First-principles data

Formula  Symmetry  System  Functional  γ_surf [J/m^2]
monoclinic SnB2S4  P21/c, #14  (100) slab, outermost layer S, subsurface Sn  r2SCAN  0.17
hexagonal Mn2Ti  P63/mmc, #194  (10-10) slab, outermost layer Mn, subsurface 2 Ti  r2SCAN  1.99
hexagonal SrNiO3  P63/mmc  (10-10) surface, ending in Sr over O  r2SCAN+U  0.72
cubic WTi3  Fm-3m, #225  (110) slab, outermost layer WTi3, subsurface WTi3  r2SCAN  2.06
orthorhombic Al5Ru6Mo  Immm, #71  (001) slab, outermost layer Ru2Al2, subsurface MoRu2Al  r2SCAN  2.41
Er(OH)2Cl  P21/m  (001) surface, ending in Cl over H  r2SCAN+rVV10  0.42
HfAl4C4  P-3m1  (10-10) surface, ending in HfAl2C2 over Al4C4  r2SCAN  2.56
tetragonal Ga3Y5  P4/ncc, #130  (001) slab, outermost layer Ga, subsurface 4 Y  r2SCAN  1.12
triclinic CaB2O(OH)6·2H2O  P-1, #2  (100) slab, outermost layer a half layer of H, subsurface O, H, a half layer of H and H  r2SCAN+rVV10  0.50
beta-Gd2B4O9  -  (010) slab, outermost layer O, subsurface Gd  r2SCAN  0.93
cubic CuRh2Ge  Fm-3m, #225  (111) slab, outermost layer a half layer of Ge, subsurface Rh  r2SCAN  2.10
SmPdGa  Pnma  (101) surface, ending in Sm over Pd, Sm and Ga  r2SCAN  1.07
BaGaAlTe4  P4/nbm  (110) surface, ending in half a plane of Ba over Te  r2SCAN+rVV10  0.45
Cr2XeF10  P-1  (001) surface, ending in F over CrF, F, F, Xe and F  r2SCAN+U+rVV10  0.27
orthorhombic TaCa2N3  Cmc21, #36  (100) slab, outermost layer Ca, subsurface N  r2SCAN  0.91
Ca4ZrN4  P-1  (2-21) surface, ending in Ca4ZrN4 over Ca4ZrN4  r2SCAN  1.45
orthorhombic AlInS3  Cmc21, #36  (010) slab, outermost layer S, subsurface S and Al  r2SCAN+rVV10  0.13
Sn3As2Se6  P-3  (10-11) surface, ending in Se over SnAs  r2SCAN+rVV10  0.24
ZnVO3  P-1  (010) surface, ending in O over VO  r2SCAN  0.89
monoclinic Ti2CrS6  C2/m, #12  (20-1) slab, outermost layer 3 S, subsurface CrTi2  r2SCAN+rVV10  0.17
hexagonal AgZr5Sb3  P63/mcm, #193  (10-11) slab, outermost layer a half layer of Ag, subsurface Zr  r2SCAN  1.41
Li2ZnSiO4  P21/c  (10-2) surface, ending in Li over O  r2SCAN  0.88
KNaTeO3·3H2O  P31c  (10-10) surface, ending in half a plane of Te2O2 over H  r2SCAN  0.28
orthorhombic VMg2BiO6  Pnma, #62  (100) slab, outermost layer O, subsurface O and V  r2SCAN  1.03